Simulation summary

Calculations on KCeS2 (space group No. 166) with r²SCAN+rVV10 and HSE06 yield a highest polar longitudinal frequency of 298 cm-1.

Calculations on Ba3Te2S (space group No. 164) with r²SCAN and r²SCAN+rVV10 yield a highest polar longitudinal frequency of 216 cm-1.

Calculations on NdPdBi (space group No. 216) with r²SCAN and r²SCAN+rVV10 yield a highest polar longitudinal frequency of 147 cm-1.

Calculations on MgNiPdF6 (space group No. 102) with r²SCAN+U and HSE06 yield a highest polar longitudinal frequency of 555 cm-1.

Calculations on α-Mg3Bi2 (space group P-3m1) with r²SCAN and r²SCAN+rVV10 yield a highest polar longitudinal frequency of 243 cm-1.

Calculations on Ca4GdO(BO3)3 (space group No. 8) with r²SCAN and HSE06 yield a highest polar longitudinal frequency of 1363 cm-1.

Calculations on Ba4SnAs4 (space group No. 137) with r²SCAN and r²SCAN+rVV10 yield a highest polar longitudinal frequency of 224 cm-1.

With r²SCAN and r²SCAN+rVV10, we obtain for ordered Mg0.4Cd0.6Se (space group No. 119) a highest polar longitudinal frequency of 320 cm-1.